| Formula | Space group | System | Theory | Remark | Apparent carrier density 1/(e·abs(⟨RH⟩)) at 295 K [×10²² cm⁻³] | 295 K Hall mobility per nm of MFP [cm²/Vs] |
|---|---|---|---|---|---|---|
| YPt2Si | Pnma | r2SCAN-relaxed structure, c < b < a | PBEsol + Boltzmann transport with a constant mean free path | the same calculation in r2SCAN missed its lab check | 1.25 | 2.09 |
| HfNiP | Pnma | DFT-r2SCAN optimised structure, b0 < a0 < c0 | PBEsol + Boltzmann transport with a constant mean free path | the same calculation in r2SCAN missed its lab check | 5.08 | 0.598 |
| L12 TaRh3 | Pm-3m | structure optimized with r2SCAN | HSE06 + Boltzmann transport with a constant mean free path | the same calculation in r2SCAN missed its lab check | 5.27 | 1.04 |
| LaIrP | I41md | structure optimized with r2SCAN | r2SCAN + Boltzmann transport with a constant mean free path | this method missed its lab check | 2.97 | 1.08 |
| Sr3Al2Ge2 | Immm | r2SCAN-optimized geometry with lattice parameters a < b < c | r2SCAN + Boltzmann transport with a constant mean free path | this method missed its lab check; so anisotropic that a polycrystal's value can lie far from the mean | 2.96 | 0.476 |